Task: estimate the dielectric-dependent r²SCAN hybrid on r²SCAN geometries result for interstitial Ga at the 90° Shockley partial in Si (Fd3̄m, cubic) (Burgers vector 1/6⟨112⟩, line along ⟨110⟩, glide plane (111), core structure: glide set, with the double-period reconstruction, one defect per 15.4 Å of line) (remark: the same calculation in r2SCAN missed its lab check).
Answer: defect–dislocation binding energy for q = +1, positive for attraction 1.25 eV

Q: What does HSE06 on r²SCAN geometries give for Cl on C's site at the Si core of the Frank partial of vacancy type in SiC (P6₃mc, hexagonal) (4H, 1/4[0001] Burgers vector, ⟨11-20⟩ line, (0001) fault, lowest core configuration found, one defect per 12.3 Å of dislocation line) (remark: the same calculation in r2SCAN missed its lab check in Si; an electronic state is unsure)?
A: The dislocation binding energy with the Fermi level at the middle of the band gap, positive if attractive, defect charge +3 in the bulk and +1 at the dislocation core is 2.80 eV, the defect–dislocation binding energy for q = +3, positive for attraction is 1.72 eV and the defect–dislocation binding energy for q = +1, positive for attraction is 3.73 eV.

Task: estimate the dielectric-dependent r²SCAN hybrid on r²SCAN geometries result for Ge on As's site at the As core of the 30° Shockley partial in GaAs (F4̄3m, cubic) (Burgers vector 1/6⟨112⟩, line along ⟨110⟩, glide plane (111), core structure: glide set, with its core atoms paired along the line, one defect per 16.0 Å of line) (remark: the same calculation in r2SCAN missed its lab check in Si; includes the potential of a charged line, which depends on the cell).
Answer: defect–dislocation binding energy for q = -1, positive for attraction 0.64 eV

Task: estimate the dielectric-dependent r²SCAN hybrid on r²SCAN geometries result for interstitial Li at the P core of the perfect 60° dislocation in InP (F4̄3m, cubic) (Burgers vector 1/2⟨110⟩, line along ⟨110⟩, glide plane (111), core structure: glide set, with a 5/7 ring and a single period, one defect per 16.7 Å of line) (remark: the same calculation in r2SCAN missed its lab check in Si; includes the potential of a charged line, which depends on the cell).
Answer: defect–dislocation binding energy for q = +1, positive for attraction 0.54 eV